Simulation summary

1. magnesium metasilicate post-perovskite, lutetium on the magnesium site, site fraction 1/6: HSE06 (remark: doubtful: it includes the strain energy of another functional's geometry) substitution energy E_sub 2.47 eV
2. LaPdGeN in P4/nmm, tetragonal, carbon on the nitrogen site, site fraction 1/8: rMS-RPBEl (remark: doubtful: it includes the strain energy of another functional's geometry) substitution energy E_sub 1.75 eV
3. Cu9Zn2Ge in P4/mmm, tetragonal, cadmium on the zinc site, site fraction 1/8: r2SCAN substitution energy E_sub 0.66 eV
4. MoAl4 in Cm, monoclinic, copper on the molybdenum site (10-fold site), site fraction 1/6: r2SCAN substitution energy E_sub 1.55 eV
5. Bi4Si3O12 in I-43d, Zn substituting for Bi, 1 in 8: PBEsol substitution energy E_sub 2.36 eV
6. 1T-hafnium ditelluride in P-3m1, trigonal, zirconium on the hafnium site, site fraction 1/9: SOGGA (remark: doubtful: it includes the strain energy of another functional's geometry) substitution energy E_sub -0.22 eV
7. In5Al2P7 in P1, triclinic, germanium on the indium site (site 2 of 5), site fraction 1/10: SevenNet-0 (machine-learned potential) substitution energy E_sub 0.34 eV
8. barium disilicide (BaSi2) in P4_332, cubic, arsenic on the silicon site, site fraction 1/16: PBEsol substitution energy E_sub -0.25 eV
9. ZrTe3 in P21/m, Br substituting for Te (site 3 of 3), 1 in 24: PET-OMat-S (machine-learned potential) (remark: doubtful: it includes the strain energy of another functional's geometry) substitution energy E_sub -0.61 eV
10. Rb4PtAs2 in R-3m, Sn substituting for As, 1 in 8: PET-OMat-S (machine-learned potential) substitution energy E_sub 1.00 eV
11. ilmenite-type LiNbO3 in R-3, P substituting for O, 1 in 24: vdW-DF-cx (remark: doubtful: it includes the strain energy of another functional's geometry) substitution energy E_sub 7.33 eV
12. scandium monotelluride (ScTe) in P6_3/mmc, hexagonal, sodium on the scandium site, site fraction 1/16: HSE06 substitution energy E_sub -0.17 eV
13. InSnI3 in Cmcm, Te substituting for I (site 2 of 2), 1 in 18: vdW-DF3-opt1 (remark: doubtful: it includes the strain energy of another functional's geometry) substitution energy E_sub 1.68 eV
14. L12 TiAl3 in Pm-3m, Mg substituting for Al, 1 in 24: PBEsol substitution energy E_sub 0.53 eV
15. beta-barium hexafluorozirconate, chlorine on the fluorine site (3-fold site), site fraction 1/24: r2SCAN substitution energy E_sub 2.83 eV
16. Na2AcYSe4 in P2/m, Cd substituting for Na (site 1 of 2), 1 in 8: PET-MAD-S 1.6 (machine-learned potential) substitution energy E_sub 2.01 eV
17. monoclinic lanthanum tantalate in P2_1/c, monoclinic, molybdenum on the tantalum site, site fraction 1/4: PBEsol substitution energy E_sub 3.82 eV
18. Fe5Ge3 in P6_3/mcm, hexagonal, indium on the germanium site, site fraction 1/12: optB86b-vdW (remark: doubtful: it includes the strain energy of another functional's geometry) substitution energy E_sub 0.79 eV
19. La2PtN2 in I4/mmm, tetragonal, phosphorus on the nitrogen site, site fraction 1/10: PET-OMat-S (machine-learned potential) substitution energy E_sub 0.91 eV
20. Sc2Hf2Ir3 in R-3m, rhombohedral, palladium on the iridium site (11-fold site), site fraction 1/21: optB88-vdW (remark: doubtful: it includes the strain energy of another functional's geometry) substitution energy E_sub 0.96 eV
21. MgZnO2 in P3m1, trigonal, aluminum on the zinc site, site fraction 1/9: PBEsol substitution energy E_sub -2.56 eV
22. RhNi5In3Sn3 in Pmm2, orthorhombic, antimony on the tin site (next to 3 In, 4 Ni and 2 Rh), site fraction 1/6: r2SCAN substitution energy E_sub 0.18 eV
23. NaTlO2 in P63/mmc, Pb substituting for Na, 1 in 8: HSE06 (remark: doubtful) substitution energy E_sub 2.11 eV
24. Lu4Zr3O12 in P-1, triclinic, vanadium on the zirconium site (site 2 of 2), site fraction 1/6: PBEsol substitution energy E_sub 4.03 eV